According to r²SCAN, a (010)-oriented surface of Al2 Ni2 Ru3 Ti3 in Amm2, No. 38 (6.2 Å film) has a work function of 4.57 eV.

According to r²SCAN, $\mathrm{Nb_{Au}}$ in fluorite-type AuAl$_2$ (1 in 8) has a mean distance from the doped site to its 8 nearest neighbours of 2.720 Å and a change in volume per atom of 1.569 %.

According to r²SCAN, the (100) surface of Sc2AgGa2 in P4/mbm (10.1 Å film) has a surface energy of 1.59 J/m².

At the r²SCAN level, $\mathrm{V_{N}}^{×}$ (site 2 of 3) in C2 Hf2 N3 Ti3 in Imm2, No. 44 (50-atom cell, from the pure elements) shows a defect formation energy of 2.95 eV.

According to r²SCAN+D3(BJ), $\mathrm{V_{Zn}}^{×}$ (8-fold site) in Ge1 Pd4 Sn1 Zn2 in P4/mmm, No. 123 (32-atom cell) has a density of states within about 0.4 eV of the Fermi level of 0.392 states/eV per atom.

According to r²SCAN, Cd2 S1 Se2 Zn1 in P3m1, No. 156 has a lattice constant a of 4.157 Å and a lattice constant c of 10.25 Å.

At the PBEsol level, a (110)-oriented surface of Al1 Mo1 Nb1 Ti1 in P4mm, No. 99 (9.2 Å film) shows a work function of 4.72 eV.

At the PBEsol level, P substituting for O (site 1 of 2) in CaNi4O8 in R-3m (1 in 16) (remark: doubtful: the moment doesn't fit the electron count, so bands are partly filled on this k-mesh) shows a density of states within about 0.4 eV of the Fermi level of 0.433 states/eV per atom, a spin polarisation near the Fermi level of 39.32 %, a net spin moment of the cell of 2.861 μB and a largest spin moment on one atom of 1.314 μB.

According to rev-vdW-DF2, the (100) surface of CaRhSi in P4/nmm (6.1 Å film) has a computed band gap of 0.00 eV.

According to HSEsol, Sb substituting for Ge in Ge2SnTe4 in P-1 (1 in 10) has a density of states within about 0.4 eV of the Fermi level of 0.324 states/eV per atom.

According to PBEsol, $\mathrm{Ga_{Co}}$ in Co1 Fe2 in P-3m1, No. 164 (1 in 9) has a density of states within about 0.4 eV of the Fermi level of 0.799 states/eV per atom, a spin polarisation near the Fermi level of -24.83 %, a net spin moment of the cell of 58.1 μB and a largest spin moment on one atom of 2.564 μB.

According to r²SCAN, Co13 V3 in Amm2, No. 38 (remark: doubtful) has a density of states within about 0.4 eV of the Fermi level of 0.936 states/eV per atom, a spin polarisation near the Fermi level of -41.05 % and a largest spin moment on one atom of 1.823 μB.

At the PBEsol+DMFT level, $\mathrm{V_{P}}^{×}$ in Ir1 La2 O2 P2 Ru1 in P-4m2, No. 115 (32-atom cell) shows a largest lasting moment of a d shell in the paramagnet of 0.069 μB and a largest instantaneous moment of a d shell of 1.446 μB.

At the TPSS level, KLaSn2O6 in I-42m (remark: doubtful: it includes the strain energy of another functional's geometry) shows an energy of formation of -2.16 eV per atom.

According to r²SCAN+rVV10, $\mathrm{V_{O}}^{×}$ (site 1 of 5) in Ba2 Cl2 Ni1 O10 Te4 in P-1, No. 2 (38-atom cell, from the pure elements) (remark: doubtful: it includes the strain energy of another functional's geometry) has a defect formation energy of 3.03 eV.

At the SevenNet-0 (machine-learned potential) level, $\mathrm{Ir_{Ru}}$ in Ca2 La2 Ru1 in P2/m, No. 10 (1 in 6) shows a substitution energy of -0.83 eV.